First-principles data

amorphous In-Ga oxide (In:Ga = 3:1), In atom (bonded to 5 O; 2.47 Å from the defect) at an O vacancy (charge +2; the missing O was bonded to 3 In; nearest metals In at 2.3 Å, In at 2.4 Å, In at 2.5 Å, In at 2.8 Å and Ga at 3.7 Å); HSE06 on r2SCAN geometries (remark: such values missed their lab check, which had only other elements; a learned potential made the glass); quadrupole coupling C_Q of ¹¹⁵In: 202 MHz
gaseous AsCl(SMe), name: chloro(methanethiolato)arsenic; ωB97M-V//ωB97X-D3(BJ) (remark: not checked against measurements); adiabatic electron affinity: 1.83 eV
gas-phase dissociative electron attachment e⁻ + BCl2(dmp) → BCl(dmp) + Cl⁻, dmp: 3-dimethylaminopropyl; B2GP-PLYP-D3(BJ)//ωB97X-D3(BJ) (remark: not checked against measurements); thermochemical threshold energy at 0 K: 1.52 eV
gas-phase reaction SiCl3(CH2CH2CH3) + HOSiH2OSiH2OH → SiCl2(CH2CH2CH3)(OSiH2OSiH2OH) + HCl, second reactant: a molecular model of a pair of neighbouring silanols; surface modeled: silica; transition-state theory with Eckart tunneling on ωB97M-V//ωB97X-D3(BJ) (remark: not checked against measurements; a proton relay through the neighboring OH wasn't searched, and can be far lower; part of the path wasn't followed, so the barrier may be higher); log10 of the reaction probability per collision (100 °C, high-pressure limit): -14.7; log10 of the reaction probability per collision (200 °C, high-pressure limit): -13.2; log10 of the reaction probability per collision (300 °C, high-pressure limit): -12.1; log10 of the reaction probability per collision (400 °C, high-pressure limit): -11.4
indium gallium zinc oxide (space group P2/m, monoclinic), Li–Al complex (Li_Zn–Al_Ga), net charge -1, row-wise ordering of Ga and Zn atoms; DFT (r2SCAN) (remark: such values missed their lab check); initial-state O 1s binding-energy shift from the perfect crystal (one atom 1.2 Å from the defect's centre): -0.90 eV; initial-state O 1s binding-energy shift from the perfect crystal (one atom 1.5 Å from the defect's centre): -0.93 eV; initial-state O 1s binding-energy shift from the perfect crystal (one atom 2.6 Å from the defect's centre): -0.79 eV; initial-state O 1s binding-energy shift from the perfect crystal (one atom 2.7 Å from the defect's centre, the lower in value of 2 sorts there): -0.67 eV; initial-state O 1s binding-energy shift from the perfect crystal (one atom 2.7 Å from the defect's centre, the higher in value of 2 sorts there): -0.57 eV; initial-state O 1s binding-energy shift from the perfect crystal (one atom 2.8 Å from the defect's centre): -0.81 eV
Si(111), with one Cl on each top Si atom, recoil ejection of SiCl from the surface, kick 50° from the outward normal at a random open azimuth to the group SiCl as a whole, which has 3 Si-Si bonds to the surface and whose Si lies 2.06 Å below the highest atom, 1.15 nm² cell at 0 K; PBEsol on r2SCAN geometries (remark: the same calculation in r2SCAN missed its lab check on differences between elements' cohesive energies); frozen-atom removal energy (to take neutral SiCl far away with every atom frozen): 5.94 eV
Gd-doped layered hexagonal Al₀.₆₇Sc₀.₃₃N (8.33% of cation sites, layers held flat), unstressed, disorder represented by a single Al₂₈Sc₁₆Gd₄N₄₈ quasirandom cell; r2SCAN+rVV10 (remark: not checked against measurements); lattice constant a: 3.490 Å; lattice constant c: 4.396 Å
PdAl (space group P2₁3, cubic), antisite disorder, degree of long-range order η = 0.00, 1 for perfect order, 0 for a random alloy; DFT (PBEsol) (remark: the lattice partly rebuilt itself on relaxing; a cell changed shape, which a film might not allow); density: 7.42 g/cm³; volume change from the perfect crystal with as many sites (uncertain by 0.5 points or more): 4.8 %
amorphous carbon hydrogenated to 36 at.% H (model composition C₉₆H₅₄), one HCl molecule, one simulation cell's bottleneck, ring of 25 C atoms, centered 1.47 Å from the closest atom of the pristine glass, closest contact H···H = 1.94 Å; r2SCAN on r2SCAN+rVV10 geometries (remark: not checked against measurements; the glass is a bond-switching model; for the intact gas, which may also react with the glass); barrier to permeation (highest point of the easiest path through the glass, relative to the free gas): 2.52 eV; barrier to diffusion (highest point of the easiest path through the glass, relative to the lowest site): 2.05 eV
dissociation of adsorbed H₂O into OH* and H* on Al-terminated Al₃Ti(110); rev-vdW-DF2; O-H distance in the transition state (breaking bond): 1.33 Å; magnitude of the transition state's imaginary frequency (rigid slab): 1266 cm-1; net Bader charge on the adsorbate in the transition state: -0.93 e; zero-point correction to the forward barrier: -0.18 eV
amorphous oxide with a metal composition of In:Ga:Zn = 4:2:3, O atom (bonded to 1 In and 3 Zn; 3.91 Å from the defect) at an O vacancy (charge +2; the missing O was bonded to 2 In and 2 Zn; nearest metals In at 2.2 Å, Zn at 2.3 Å, Zn at 2.4 Å, In at 2.5 Å and In at 3.4 Å); HSE06 on r2SCAN geometries (remark: such values missed their lab check; a learned potential made the glass); quadrupole coupling C_Q of ¹⁷O: -3.49 MHz
the gas-phase reaction Hf(MeCp)2(CH3)2 + cyclo[NHSiH2NHSiH2] → Hf(cyclo[NSiH2NHSiH2])(MeCp)2(CH3) + CH4, second reactant: a molecular model of a silazane ring of two Si; surface modeled: silicon nitride; ωB97X-D3(BJ); Hf-N distance (new bond in the first product): 2.07 Å; Hf-N Mayer bond order (new bond in the first product): 0.97; Hirshfeld charge on the Hf in the first product: 0.56 e; H-C distance (new bond in the second product): 1.10 Å; H-C Mayer bond order (new bond in the second product): 1.00
FeSi-type ruthenium monosilicide (space group P2₁3, cubic), Te dopant on a Si site (Te_Si), under the most favourable growth conditions for the dopant, Δμ_Te = -0.6 eV and Δμ_Si = -1.32 eV relative to the elemental phases; r2SCAN with HSE06 band edges (remark: an unsure finite-size correction; not checked against measurements); formation energy with Fermi level at valence band top (charge +2): 1.85 eV; formation energy with Fermi level at valence band top (charge +1): 2.42 eV; formation energy with Fermi level at valence band top (charge 0): 3.12 eV; formation energy with Fermi level in mid gap: 2.59 eV
O vacancy near the interface of monoclinic HfO₂(001) on amorphous SiO₂, interface 2, 3.5 Å deep in monoclinic HfO₂, 3 bonds to Hf; hybrid DFT (HSE06) (remark: one site in one model; this method missed its lab check); transition level above valence band of monoclinic HfO2 (0/-1): 5.38 eV; transition level below conduction band of monoclinic HfO2 (0/-1): 0.30 eV; transition level above valence band of amorphous SiO2 (0/-1): 5.98 eV; transition level below conduction band of amorphous SiO2 (0/-1): 1.49 eV; transition level above valence band of monoclinic HfO2 (-1/-2): 5.44 eV; transition level below conduction band of monoclinic HfO2 (-1/-2): 0.24 eV
gas-phase ligand exchange via proton transfer RhCl(CO)₂ + HN(CH₃)₂ → Rh(N(CH₃)₂)(CO)₂ + HCl; collision-limit rate theory on ωB97M-V//ωB97X-D3(BJ) (remark: this method missed its lab check on rates; no saddle was found, and the real rate may be far lower; the pair may be trapped as a complex); log10 of an upper bound on the reaction probability per collision (100 °C, high-pressure limit): -11.9; log10 of an upper bound on the reaction probability per collision (200 °C, high-pressure limit): -9.7; log10 of an upper bound on the reaction probability per collision (300 °C, high-pressure limit): -8.3; log10 of an upper bound on the reaction probability per collision (400 °C, high-pressure limit): -7.3
wurtzite aluminium nitride, H–Li complex (Hᵢ–Li_Al), most favourable atomic arrangement for each defect charge; DFT (r2SCAN) (remark: the spin is unsure; not checked against measurements); lowest principal value of the elastic dipole (positive if it expands the crystal) (charge +1, Fermi level at the valence band top): 4.0 eV; middle principal value of the elastic dipole (positive if it expands the crystal) (charge +1, Fermi level at the valence band top): 4.9 eV; highest principal value of the elastic dipole (positive if it expands the crystal) (charge +1, Fermi level at the valence band top): 15.6 eV